Within DD-PBE0 on HSE06 geometries, interstitial Co in diamond cubic Si [Fd-3m] (charge +1, spin 1, about Td symmetry, nucleus: Si with 4 Si at 2.35 to 2.36 Å, 4.52 Å from the atom with the most spin, mean of 12 alike) (remark: the isotropic part lacks core polarization) is found to have an isotropic ²⁹Si hyperfine parameter A_iso of -3.62 MHz and a silicon-29 dipolar hyperfine coupling constant (A∥ − A_iso)/2 of -0.74 MHz.

gaseous SeF4 (name: selenium tetrafluoride) was studied in CCSD(T)//ωB97X-D3(BJ), where its AEA equals 2.11 eV.

Within HSE06-D3(BJ)//r2SCAN+rVV10, the reaction O-H* + SiMe3(NMe2) → O-SiMe3* + HNMe2 (SiMe3(NMe2) = (dimethylamino)trimethylsilane) on dehydrated amorphous SiO2 with 1.4 free OH groups per nm² and strained, exposed Si atoms (in-plane cell area 1.45 nm²) (remark: not checked against measurements; one patch of a glass that a learned potential made; the slab has a lower form) is found to have a ΔE_rxn (separated reactants → adsorbed products) of -1.60 eV, an energy of the separated products relative to the separated reactants of -1.11 eV and a product desorption energy of 0.49 eV.

Si(OEt)4 adsorbed on 4H-SiC(0001), with one OH on each top Si atom (intact molecule, surface coverage 0.56 nm^-2) was studied in r2SCAN+rVV10 (remark: an idealized termination), where its shortest O-H···O hydrogen bond length, from surface H to acceptor O equals 1.91 angstrom and its largest adsorption-induced change in C-O bond length equals 0.012 angstrom.

Within PBE0-D3(BJ)/SMD//B3LYP-D4, the aqueous cleavage of the Ge-Si bond of GeH(SiH3)(OH)-SiH3 (a cluster model of SiGe) by water (3 further explicit waters, in pure water, an alternative to the lowest path found, direct path with no adduct) (remark: this method missed its lab check; rough, as a constrained structure stands in for a saddle; ωB97M-V's barriers for Ge and SiGe are far above those from measured etch rates) is found to have a Gibbs energy of activation at 25 °C taken as the largest increase from the reactants or any preceding minimum of 163.3 kJ mol⁻¹.

CH3NH2(ads) → CH2NH2(ads) + H(ads) on Si-terminated TaSi2(10-12) was studied in harmonic transition-state theory on r2SCAN+rVV10//rev-vdW-DF2 (remark: the same calculation in rev-vdW-DF2 missed its lab check on barriers), where its base-10 logarithm of the forward reaction rate constant in s⁻¹ at 200 °C equals -0.7, its base-10 logarithm of the forward reaction rate constant in s⁻¹ at 300 °C equals 1.6, its base-10 logarithm of the forward reaction rate constant in s⁻¹ at 400 °C equals 3.2, its log10(k_rev/s⁻¹) at 300 °C, per site at unit coverages equals -2.1 and its log10 of the probability of reaction per surface impingement from the gas at 300 °C equals -6.2.

Within transition-state theory with Eckart tunneling on r2SCAN-D4//ωB97X-D3(BJ), the insertion reaction BCl3 + SiF2 → BCl2SiClF2 in the gas phase (remark: the same calculation in ωB97M-V missed its lab check on rates; may be far slower at low pressure) is found to have a base-10 logarithm of the limiting high-pressure rate constant k∞ in cm³ molecule⁻¹ s⁻¹ at 100 °C of -14.4, a base-10 logarithm of the limiting high-pressure rate constant k∞ in cm³ molecule⁻¹ s⁻¹ at 200 °C of -14.3, a base-10 logarithm of the limiting high-pressure rate constant k∞ in cm³ molecule⁻¹ s⁻¹ at 300 °C of -14.2 and a base-10 logarithm of the limiting high-pressure rate constant k∞ in cm³ molecule⁻¹ s⁻¹ at 400 °C of -14.1.

the second intermediate in the aqueous cleavage of the Ti-O bond of Ti(OH)3-OSi(OH)3 (a cluster model of a silicate of Ti) by F⁻ (3 further explicit waters, etchant at 1 mol/L, a path on which the metal first binds the new group; at this point: with the bond whole and a new group other than water on the metal) was studied in ωB97M-V/SMD//B3LYP-D4, where its WBI(Ti–O_leaving) equals 0.24, its partial charge on the central Ti from IAO population analysis equals 1.48 e, its IAO partial charge of the leaving oxygen atom equals -0.88 e and its Ti–F Wiberg index for the newly created bond equals 0.67.